Crystal & Space group & System & Theory & Calculated band gap Eg [eV] \\
\hline
monoclinic ordered Sn0.75Ge0.25 & C2/c, no. 15 & -2.4% biaxial strain in the (001) plane & DFT-PBEsol & 0.00 \\